According to DFT-LDA, In incorporated on the Sn sublattice (InSn) in ordered Sn$_{0.25}$Si$_{0.25}$Ge$_{0.5}$ (P$\bar{4}$m2) (1/8 substitution) has a calculated occupied-unoccupied gap of 0.000 eV.

At the DFT (PBE) level, a neutral I antisite on the Hg site (IHg) in HgCdAsI (R3m) (periodic cell with 28 atoms) shows a calculated occupied-unoccupied gap of 0.000 eV and a calculated widest gap in the density of states around E$_{F}$ of 0.208 eV.

At the DFT (PBE) level, a neutral Ga antisite on the Al site (GaAl) in ordered Ga$_{0.5}$Al$_{0.5}$As$_{0.5}$Sb$_{0.5}$ (Pmm2) (periodic cell with 32 atoms) shows a calculated occupied-unoccupied gap of 0.112 eV.

According to DFT (PBE), a neutral missing Si atom (VSi) (site 3 of 5) in ordered Ge$_{0.25}$Si$_{0.75}$ (R3) (periodic cell with 24 atoms) (remark: doubtful: the moment doesn't fit the electron count, so bands are partly filled on this k-mesh) has a calculated occupied-unoccupied gap of 0.000 eV.

According to DFT (PBEsol), a neutral Mg interstitial in MgO (Pm-3n) (24-atom cell) has a calculated occupied-unoccupied gap of 1.530 eV.

According to PBEsol+U, Mn$_{3}$Nb$_{3}$Li$_{4}$Te$_{2}$O$_{16}$ (Cm) (remark: not the ground state) has a calculated occupied-unoccupied gap of 0.459 eV.

According to HSEsol, C incorporated on the N sublattice (CN) (site 1 of 8) in ordered Ge$_{1.5}$Si$_{1.5}$N$_{4}$ (Pm) (6.25% C doping) has a calculated occupied-unoccupied gap of 1.923 eV, a total spin magnetic moment of the cell of 1 Bohr magnetons and a maximum local spin moment of 0.394 Bohr magnetons.

At the LDA (VWN) level, Ge incorporated on the Ga sublattice (GeGa) in ordered In$_{0.5}$Ga$_{0.5}$Se (P$\bar{6}$m2) (25% Ge doping) shows a calculated occupied-unoccupied gap of 0.000 eV.